We ran HSE06 on a B(i)⁰ center in hexagonal CoNi7 [P-6m2, hexagonal] (24-atom host supercell) (remark: doubtful: the run may have ended in a false, metastable or unconverged electronic or spin state) and found that its DOS near EF (about ±0.4 eV) is 0.257 states/eV per atom, its degree of spin polarisation around EF is -10.20 %, its total magnetization of the cell is 21.78 Bohr magnetons and its highest spin magnetic moment among all atomic sites is 2.240 Bohr magnetons.

When a 2D sheet of monoclinic HfZrTi2S8 [C2/m, monoclinic] (1 layer thick) is calculated with r2SCAN+D3(BJ), the electron affinity (EA) is 5.69 eV.

We ran r2SCAN on a Pd(Ni) center (site 3 of 3) in hexagonal CrNi7 [P-6m2, hexagonal] (1 out of 21) and found that its DOS near EF (about ±0.4 eV) is 1.306 states/eV per atom, its degree of spin polarisation around EF is -31.50 %, its total magnetization of the cell is 21.52 Bohr magnetons and its highest spin magnetic moment among all atomic sites is 2.737 Bohr magnetons.

We ran LDA on orthorhombic ordered Sc3Hf0.5Zr0.5 [Pmm2, orthorhombic] and found that its DOS near EF (about ±0.4 eV) is 1.562 states/eV per atom.

When the (001) tetragonal HfVGe surface [P4/nmm, tetragonal] (21.6 Å slab) is calculated with r2SCAN+SOC, the specific surface energy is 2.35 J/m².

When the (100) tetragonal Mg3MnO4 surface [I4/mmm, tetragonal] (10.6 Å slab) is calculated with r2SCAN (remark: not the ground state), the electron affinity (EA) is 1.71 eV.

We ran r2SCAN on the (11-20) trigonal KCdSbCl6 surface [P312, trigonal] (10.3 Å slab) and found that its electron affinity (EA) is 3.61 eV.

When a Cd(Ga) center (next to 2 As and 2 P) in monoclinic Ga3Al4PAs6 [Cm, monoclinic] (1 out of 6) is calculated with PBEsol, the energy of substitution is 1.22 eV.

When the (001) triclinic Sc2GeTe4 surface [P-1, triclinic] (12.8 Å slab) is calculated with r2SCAN+SOC, the calculated band-gap energy is 0.37 eV.

When a neutral Sb-on-P antisite (site 6 of 6) in In6AlP6Sb [R3m] (42-atom cell) is calculated with r2SCAN, the calculated energy gap between occupied and unoccupied states is 0.000 eV.

When tetragonal Sc4Bi4TeSe3 [I4mm, tetragonal] is calculated with HSE06, the DOS near EF (about ±0.4 eV) is 0.223 states/eV per atom.

We ran HSE12 on the (010) monoclinic InAl4As3Sb2 surface [Cm, monoclinic] (8.4 Å slab) and found that its calculated Eg (direct) is 2.050 eV.